First-principles data

Within HISS, an orthorhombic Cd5 S3 Se1 Te1(010) slab (space group Imm2) (4.3 Å thick film) is found to have an E_vac − E_CBM of 3.3 eV.
Within r²SCAN+SOC, a tetragonal Mg1 Ta1 Ti1(110) slab (space group P4/nmm) (9.2 Å thick film) is found to have a work function Φ of 4.2 eV.
A neutral Zr vacancy (V_Zr) in tetragonal Si2 W1 Zr2 (space group P4/mbm) (calculated in a cell of 30 atoms) was studied in HISS, where its density of electronic states g(E) within roughly 0.4 eV on either side of the Fermi level equals 0.316 states/eV per atom.
Within GGA-PBEsol, a (110) film of SrCd2 (about 11 Å thick) is found to have a cell parameter a of 8.352 Å, a lattice parameter b of 9.409 Å, a mean nearest-neighbour distance of 3.037 Å and a thickness d from the bottommost to the topmost atom of 9.641 Å.
Within rMS-RPBEl, the (010) surface of InAuAs2 (space group C2/m) (5.5 Å film) (remark: doubtful: it includes the strain energy of another functional's geometry) is found to have a γ_surf of 0.7 J/m^2.
Within r²SCAN0, Bi at the Ti position (Bi_Ti) in orthorhombic Mg2 O4 Ti1 (space group Pbam) (sublattice concentration 1/4) is found to have a computed gap between the highest occupied and lowest unoccupied levels of 0.000 eV.
A neutral Mg vacancy (V_Mg) in cubic Mg1 P1 Sr3 (space group Pm3̄m) (calculated in a cell of 40 atoms) was studied in HSE, where its density of electronic states g(E) within roughly 0.4 eV on either side of the Fermi level equals 0.705 states/eV per atom.
hexagonal Al2 Rh1 (space group P6̄2m) was studied in HSE, where its density of electronic states g(E) within roughly 0.4 eV on either side of the Fermi level equals 0.221 states/eV per atom.
A neutral Sc vacancy (V_Sc) (8-fold site) in rhombohedral Ag1 Al1 Cu2 Sc4 (space group R3̄m) (32-atom host supercell, chemical potentials taken from the elemental phases) was studied in r²SCAN+SOC (remark: doubtful: it includes the strain energy of another functional's geometry), where its formation energy E_f equals 2.2 eV.
A neutral Zn vacancy (V_Zn) in tetragonal Al4 Ti5 Zn1 (space group P4/mmm) (40-atom host supercell, chemical potentials taken from the elemental phases) was studied in r²SCAN, where its formation energy E_f equals 2.3 eV.
Within DFT-LDA, the (110) surface of MgRh2Si (space group Fm-3m) (8.4 Å film) (remark: doubtful: it includes the strain energy of another functional's geometry) is found to have a γ_surf of 1.7 J/m^2.
Within GGA-PBEsol, a neutral Ge vacancy (V_Ge) (site 7 of 10) in monoclinic Ge5 Si2 (space group Cm) (42-atom simulation cell, Ge-rich chemical potentials) (remark: doubtful) is found to have a formation energy E_f of 2.5 eV.
Within r²SCAN, a cubic Co1 Mo1 Ta1 Ti1(110) slab (space group F4̄3m) (8.7 Å thick film) is found to have a computed bandgap of 0.0 eV.
A neutral Nb vacancy in NbMoN2 (space group Pmma) (32-atom cell) was studied in r²SCAN+D3(BJ), where its density of electronic states g(E) within roughly 0.4 eV on either side of the Fermi level equals 0.397 states/eV per atom.
LaRhGe2 (space group Cmcm) was studied in r²SCAN+rVV10, where its density of electronic states g(E) within roughly 0.4 eV on either side of the Fermi level equals 0.488 states/eV per atom.
Within r²SCAN+rVV10, a 2D slab of Hf1 Se4 Te1 is found to have an E_vac − E_VBM of 5.8 eV.
Within HSE12, a neutral Sr-on-Pb antisite in Sr4PbO5 (space group I4) (40-atom cell) is found to have a computed width of the largest electronic gap close to EF of 4.037 eV and a computed gap between the highest occupied and lowest unoccupied levels of 4.037 eV.
Ag at the Cu position (Ag_Cu) in orthorhombic Cu1 K2 P1 (space group Cmcm) (sublattice concentration 1/8) was studied in optPBE-vdW (remark: doubtful: it includes the strain energy of another functional's geometry), where its ΔE_sub equals 0.0 eV.
Within r²SCAN, monoclinic S3 Se1 Zr5 (space group Cm) is found to have a mass density of 5.565 g/cm^3, a mean nearest-neighbour distance of 2.666 Å, a cell parameter a of 14.48 Å, a lattice parameter b of 3.583 Å, a lattice parameter c of 10.04 Å and a ∠(a, c) of the conventional cell of 133.7 deg.
P at the As position (P_As) in orthorhombic As1 Fe2 N1 Sr1 (space group Cmcm) (sublattice concentration 1/6) was studied in r²SCAN, where its cell parameter a equals 3.882 Å, its lattice parameter b equals 11.16 Å, its lattice parameter c equals 7.152 Å, its doped-site bond distance d_avg, averaged over the 6 nearest neighbours equals 2.406 Å and its change in average atomic volume equals 9.718 %.
Within SOGGA11, a neutral Au vacancy (V_Au) (next to 8 Au and 4 Zn) in triclinic Ag4 Au5 Zn4 (space group P1̄) (calculated in a cell of 26 atoms) is found to have a density of electronic states g(E) within roughly 0.4 eV on either side of the Fermi level of 0.312 states/eV per atom.
tetragonal Al3 Mn4 (space group I4/mmm) was studied in PET-OMat-S (machine-learned potential), where its isotropic shear modulus μ (Hill approximation) equals 107.5 GPa, its Young's modulus (Voigt–Reuss–Hill average) equals 262.5 GPa, its elastic modulus C11 equals 282.7 GPa, its elastic modulus C12 equals 99.59 GPa, its elastic modulus C13 equals 120.4 GPa and its elastic modulus C33 equals 185.8 GPa.
Within r²SCAN+rVV10, Ti at the Sc position (Ti_Sc) (next to 6 C) in rhombohedral Al2 C1 N1 O1 Sc1 (space group R3̄m) (sublattice concentration 1/6) (remark: doubtful: it includes the strain energy of another functional's geometry) is found to have a ΔE_sub of 0.7 eV.
Within GGA-PBEsol, a tetragonal C3 Hf1 Ti2(100) slab (space group I4/mmm) (9.4 Å thick film) is found to have a density of electronic states g(E) within roughly 0.2 eV on either side of the Fermi level of 0.342 states/eV per atom.